DFT results

Calculations on the exit-channel complex of the gas-phase ReCl5 + Zn(C2H5)2 → Re(C2H5)Cl4 + Zn(C2H5)Cl ligand exchange (triplet state) with ωB97X-D3(BJ) yield a rhenium–chlorine distance for the bond that the reaction cleaves of 2.47 Å, a Re-Cl Mayer bond order (bond broken by the reaction) of 0.62, a zinc–carbon distance for the bond that the reaction cleaves of 4.19 Å, a Zn-C Mayer bond order (bond broken by the reaction) of 0.00, a r(Re–C) for the bond made in the reaction of 2.11 Å and a Mayer bond order (MBO) of the Re–C bond created during the reaction of 0.92.